Calculated properties

- Si(001)/Si4O5N2 interface, Si dangling bond (backed by three Si, a model of the Pb1 centre) near the interface, 1.0 Å into the Si from interface 2, total charge 0, reaction: Si-H + H2O → Si-OH + H2: r2SCAN (remark: one path at one site in one model; the bonds that change differ from those named; not checked against measurements) initial-state energy relative to the isolated neutral passivated site and gas-phase H2O -0.28 eV, relative energy of the transition structure (zero: neutral passivated defect alone + gaseous H2O) 1.82 eV
- Cu2Al3 in P-3m1, trigonal, Cu–Al vacancy pair: RPBE + transition-state theory with r2SCAN vibrations (remark: the same calculation in r2SCAN missed its lab check on diffusion in compounds; its lowest form is 2 × Cu vacancy plus Cu on Al's site; a lower path may exist) log10 of the basal-plane defect diffusion coefficient in cm²/s at 300 °C -9.3
- the gas-phase reaction Zr(nBu)(NMe2)3 → Zr(NMe2)3 + nBu: a collision-limit estimate on CCSD(T)//PBE0-D3(BJ) (remark: not checked against measurements) log10 of an upper bound on the high-pressure rate constant in s⁻¹ at 200 °C -12.1, log10 of an upper bound on the high-pressure rate constant in s⁻¹ at 300 °C -6.5, log10 of an upper bound on the high-pressure rate constant in s⁻¹ at 400 °C -2.5
- CHCCHCHC* → CCHCHC* + CH* on the Si-terminated C49-TiSi2(021) surface (a < c < b): rev-vdW-DF2 (remark: this method missed its lab check; the barrier may be too low, as DFT didn't follow the whole path) ETS − EIS, with the adsorbed reactant as initial state 1.63 eV
- non-crystalline SiC hydrogenated to 42 at.% H (cell formula Si40C44H60), reaction Si-CH3 + H2O → Si-OH + CH4 of one molecule with one Si-CH3 bond, at one 1.88 Å bond picked for a low transition state, with the attacked Si bonded to 2 C and 2 Si, and the leaving C to 3 H and 1 Si at angles of 108°, 109° and 114° to the bond: rev-vdW-DF2 on r2SCAN+rVV10 geometries (remark: the same calculation in r2SCAN+rVV10 missed its lab check on reaction energies; the glass is a bond-switching model) reaction energy E_rxn (w.r.t. the isolated molecule and bare glass, by-product outgassed, negative if downhill) -1.22 eV
- the gas-phase ion-pair formation e⁻ + Rh(MeCp)(C2H4)2 → Rh(C2H4)2⁺ + MeCp⁻ + e⁻: r2SCAN-D4//ωB97X-D3(BJ) (remark: not checked against measurements; a ground state's spin is unsure) thermochemical onset at 0 K 8.70 eV
- zinc-blende Si0.5Ge0.5 in F-43m, cubic, Si_i center, an ordered alloy, charge +1, spin 1/2, about C1 symmetry, nucleus: Si with 4 Si at 2.34 to 2.41 Å and 1 Ge at 2.74 Å, part of the defect, 2.41 Å from the atom with the most spin: DD-PBE0 on HSE06 geometries (remark: this charge is never the stable one; sensitive to the k-mesh; the isotropic part lacks core polarization) isotropic hyperfine interaction with the ²⁹Si nucleus 2.20 MHz, anisotropic part b of the silicon-29 hyperfine interaction (where A∥ = a + 2b) 1.43 MHz
- C2H2(ad) → 2 CH(ad) on Rh(111) (CO precoverage: 6.0 nm⁻²), in-plane cell area 1.01 nm²: optB88-vdW//rev-vdW-DF2 (remark: not checked against measurements) reaction energy with each species adsorbed separately -0.31 eV
- SiGe (F-43m) with Tl on 3.12% of the Si sites (7.3×10²⁰ cm⁻³), ordered alloy, periodic array of neutral dopants, at the undoped r2SCAN lattice, no spin-orbit coupling: TASK on r2SCAN geometries (remark: the same calculation in HSE06 missed its lab check) computed band gap change of the undoped host at the same hole concentration in a jellium background 0.018 eV, Drude effective mass of the pure host with as many valence-band holes on a homogeneous negative background 0.294 m₀, unscreened plasma frequency ħω_p (undoped host, same hole density, compensating jellium) 1.85 eV
- O vacancy near the interface of orthorhombic Hf0.5Zr0.5O2(100) on amorphous Al2O3, 0.7 Å into the amorphous Al2O3 from interface 1, total charge 0, reaction: the O vacancy + H2 → 2 H on its cations: r2SCAN (remark: one path at one site in one model; may include a change elsewhere in the stack; only H's modes are counted, with one too many at the saddle; not checked against measurements) ΔZPE of the forward barrier for H -0.044 eV, zero-point vibrational energy (ZPVE) correction to the forward barrier height, deuterium case -0.031 eV, zero-point correction to the reverse barrier with hydrogen -0.055 eV, zero-point vibrational energy correction to the reverse activation barrier, deuterium isotope -0.039 eV, zero-point energy correction to the reaction energy, with hydrogen 0.011 eV, ZPE correction to the reaction energy (D) 0.008 eV
- activated complex through which WO2Cl2 and AlH3 exchange ligands in the gas phase to form WH(O)2Cl and AlH2Cl, step 2 of 2 along the singlet reaction coordinate: ωB97X-D3(BJ) W-Cl bond length (bond that breaks during the reaction) 2.62 angstrom, W–Cl Mayer BO (bond cleaved in the reaction) 0.39, Al-H bond length (bond that breaks during the reaction) 1.75 angstrom, Al–H Mayer BO (bond cleaved in the reaction) 0.41, d(W–H) for the bond formed by the reaction 1.82 angstrom, Mayer bond order for the tungsten–hydrogen bond established in the course of the reaction 0.51
- reaction 1/2 [RuF5]2(g) + 5/2 N2H4(g) → Ru(s) + 5/2 NHNH(g) + 5 HF(g): ωB97M(2) with measured sublimation enthalpies (remark: the same calculation in ωB97M-V missed its lab check) ΔrH(298 K) -1.64 eV
- organosilicate glass (SiCOH) with 25% of its bridges as Si-CH2-Si (Si32C16O48H32 model), reaction Si-C + H2 → Si-H + H-C of one molecule with one Si-C bond, after reaction at a single typical site (originally: bond length 1.88 Å, attacked Si with 2 O and 2 C neighbors, departing C with 2 H and 2 Si at 107°, 108° and 118° to the bond): r2SCAN+rVV10 (remark: the glass is a bond-switching model) distance between the attacked Si and the leaving C 3.36 angstrom, Si···H separation of the attacked centre and the guest molecule's attacking atom 1.45 angstrom, attacking hydrogen–transferred hydrogen separation 2.25 angstrom, distance of the transferred hydrogen atom from the leaving carbon atom 1.09 angstrom
- amorphous phase of TiSi2O6, reaction Ti-O + H2O → Ti-OH + H-O of one molecule with one Ti-O bond, one typical bond, r(Ti–O) = 1.81 Å, CN(attacked Ti) = 4 O, CN(leaving O) = 1 Si + 1 Ti, θ at O = 155° relative to the bond: r2SCAN on r2SCAN+rVV10 geometries (remark: not checked against measurements; a learned potential made the glass; other bonds change too; the search is unsure in glasses with a metal) reactant complex energy with respect to the isolated molecule and the empty glass -0.35 eV
- Heusler Ni2ZrSn, r²SCAN geometry: r2SCAN + spin-orbit coupling + Boltzmann transport with a constant mean free path (remark: the same calculation in r2SCAN missed its lab check) normal Hall coefficient at 295 K (low field, negative for n-type conduction) 3.29 ×10⁻¹⁰ m³/C
- tantalum in Im-3m, cubic, silicon impurity atoms dissolved: optB86b-vdW on r2SCAN geometries (remark: the same calculation in r2SCAN missed its lab check) equilibrium Ea for interstitial diffusion, from the ground-state site 3.37 eV
- O vacancy with added S near the interface of SiO2 on Si3N4, 0.2 Å deep in a-Si3N4, measured from interface 1: HSE06 (remark: one site in one model; shallow levels aren't counted) stable charge state across the a-Si3N4 band gap 0.00 e
- polar orthorhombic (Pca21) HfO2 with Y on 3.12% of the cation sites and Nb on 3.12% of the cation sites, σ = 0, single SQS configuration, Hf30YNbO64: PBEsol (remark: not checked against measurements) a-axis lattice parameter 5.233 angstrom, cell length b 5.023 angstrom, unit-cell edge c 5.048 angstrom
- surface-bound SiI3OCH3 on silicon-terminated TaSi2(10-12): RPBE//rev-vdW-DF2 (remark: the same calculation in rev-vdW-DF2 missed its lab check) binding energy to the surface (negative if bound) 0.43 eV, ΔE_form against gas-phase CH4, H2O, SiH4, HI and H2 -0.73 eV
- gas-phase dissociative electron attachment e⁻ + SnH3(OMe) → SnH2(OMe)⁻ + H: r2SCAN-D4//ωB97X-D3(BJ) (remark: not checked against measurements) thermochemical onset at 0 K 0.87 eV
- the gas-phase insertion TiCl4 + SiCl2 → Ti(SiCl3)Cl3: r2SCAN-D4//ωB97X-D3(BJ) (remark: the same calculation in ωB97M-V missed its lab check on activation energies; a lower saddle may exist) enthalpy of activation at 298 K (singlet pathway, from separated reactants) -8.8 kJ/mol
- anatase TiO2 in I41/amd, Cu on Ti's site, charge +2, spin 5/2, about Cs symmetry, nucleus: O with 2 Ti at 1.92 to 1.95 Å and 1 Cu at 1.98 Å, 1.98 Å from the atom with the most spin, mean of 2 alike: HSE06 (remark: a lower, rearranged state exists) local p-channel spin population (PAW-sphere projection) 0.150 electrons
- methyl-terminated amorphous SiO2 with residual OH (2.8 Si-CH3 and 1.4 OH per nm²), a model of SiOCH, butanal adsorbed, A = 1.45 nm² per cell: ωB97M-V//r2SCAN+rVV10 (remark: not checked against measurements; one patch of a glass that a learned potential made; the slab may have a lower form) molecular adsorption energy (negative if bound) -0.87 eV
- boron nitride in F-43m, cubic, Mg_B center, charge state +1, 2 unpaired electrons: PBEsol (partly with r2SCAN force constants) + T-matrix (remark: not checked against measurements; the defect's scattering is probably a little low; a weak resonance can come from the cell's size; leaves out scattering by the defect's spin or reorientation; rough, as its spin state depends on the k-points) resonance frequency for phonon scattering 8.3 THz